Calculated properties

Compound & Symmetry & Case & Method & Result \\
\hline
(110)-oriented SnFeRuZr surface & F-43m, cubic & slab thickness = 8.9 Å & r²SCAN & mean NN distance 2.668 Å; slab thickness between the outermost nuclei 7.250 Å; shortest interatomic distance 2.585 Å \\
GaMo2C & R3m, rhombohedral & - & HSE12 & electronic density of states near the Fermi level (within about 0.2 eV) 0.311 states/eV per atom; avg. Fermi velocity vF 6.658 10⁵ m/s \\
Ru4Au5 & I4/mmm & - & HSE06 & electronic density of states near the Fermi level (within about 0.4 eV) 0.742 states/eV per atom \\
PbCs2O2 & P-1, triclinic & - & HSE06 & calculated largest energy gap near the Fermi level 2.684 eV; calculated energy of the lowest unoccupied state relative to the highest occupied state 2.684 eV \\
L12-ordered PtFe3 & - & Zn_Pt center, 1 of 8 replaced & PBEsol+DMFT & largest persistent d-electron local moment in the paramagnet 2.270 Bohr magnetons; largest instantaneous d-shell magnetic moment 2.639 Bohr magnetons \\
Ni4CaO8 & R-3m, rhombohedral & - & HSE12s & electronic density of states near the Fermi level (within about 0.4 eV) 0.000 states/eV per atom; largest on-site spin moment 1.782 Bohr magnetons \\
PbZr2O2 & I4/mmm, tetragonal & B_i^× center, periodic cell with 25 atoms & r2SCAN+rVV10 & electronic density of states near the Fermi level (within about 0.4 eV) 0.288 states/eV per atom \\
SrO2 & Immm & (100) surface, 14.7 Å film & optB88-vdW & IP 3.45 eV \\